We ran DD-PBE0 on HSE06 geometries on the S-S pair (S_{O}–S_{O}) in α-quartz SiO2 (charge +1, spin 1/2, about C2 symmetry, nucleus: S with 2 Si at 2.13 to 2.15 Å, part of the defect and with the most spin, mean of 2 alike) (remark: the isotropic part lacks core polarization) and found that its isotropic ³³S hyperfine coupling a is 76.5 MHz and its axial ³³S hyperfine coupling b (A∥ = a + 2b) is 48.0 MHz.
When the S-S pair (S_{N}–S_{N}) in wurtzite AlN (charge -1, spin 1/2, about Cs symmetry, nucleus: S with 4 Al at 2.21 to 2.37 Å, part of the defect, 3.35 Å from the atom with the most spin) is calculated with DD-PBE0 on HSE06 geometries (remark: the isotropic part lacks core polarization), the isotropic ³³S hyperfine coupling a is 0.55 MHz and the axial ³³S hyperfine coupling b (A∥ = a + 2b) is 0.07 MHz.
When Mg on C's site next to S on C's site in C [Fd-3m] (charge -1, spin 1/2, about Cs symmetry, nucleus: S with 3 C at 1.71 to 1.84 Å and 1 Mg at 2.12 Å, part of the defect and with the most spin) is calculated with PBEsol on HSE06 geometries (remark: this charge is never the stable one; probably depends on the cell's size; the isotropic part lacks core polarization), the isotropic ³³S hyperfine coupling a is 14.5 MHz and the axial ³³S hyperfine coupling b (A∥ = a + 2b) is 16.8 MHz.
When the S-Sn pair (S_{Si}–Sn_{Si}) in diamond cubic Si [No. 227] (charge +1, spin 1/2, about C3v symmetry, nucleus: S with 3 Si at 2.41 to 2.42 Å and 1 Sn at 2.65 Å, part of the defect, 2.41 Å from the atom with the most spin) is calculated with DD-PBE0 on HSE06 geometries (remark: probably depends on the cell's size; the isotropic part lacks core polarization), the isotropic ³³S hyperfine coupling a is 279 MHz and the axial ³³S hyperfine coupling b (A∥ = a + 2b) is 0.92 MHz.